Computed values

Calculations on SrPtSn2Si (I4mm, no. 107) with r2SCAN yield a worst-axis resistivity scaling figure of merit ρ_0 × λ of 24.6 ×10⁻¹⁶ Ω m².
Calculations on ZnPd2PtO6 (Cmmm, no. 65) with r2SCAN yield a worst-axis resistivity scaling figure of merit ρ_0 × λ of 613 ×10⁻¹⁶ Ω m².
With r2SCAN, we obtain for Zr2Ni2Zn3 (C2/m, no. 12) a worst-axis resistivity scaling figure of merit ρ_0 × λ of 22.6 ×10⁻¹⁶ Ω m².
Calculations on InGa3Sn3 (P6_3/m, no. 176) with r2SCAN yield a worst-axis resistivity scaling figure of merit ρ_0 × λ of 12.5 ×10⁻¹⁶ Ω m².
With r2SCAN, we obtain for NiSbTe (P2_1/c, no. 14) a worst-axis resistivity scaling figure of merit ρ_0 × λ of 20.9 ×10⁻¹⁶ Ω m².
Calculations on chromium aluminium carbide MAX phase (P6_3/mmc, no. 194) with r2SCAN yield a worst-axis resistivity scaling figure of merit ρ_0 × λ of 54.7 ×10⁻¹⁶ Ω m².
With r2SCAN, we obtain for NbNi3 (Pmmn, no. 59) a worst-axis resistivity scaling figure of merit ρ_0 × λ of 22.7 ×10⁻¹⁶ Ω m².
Calculations on Y2IrAgGa4 (Amm2, no. 38) with r2SCAN yield a worst-axis resistivity scaling figure of merit ρ_0 × λ of 26.2 ×10⁻¹⁶ Ω m².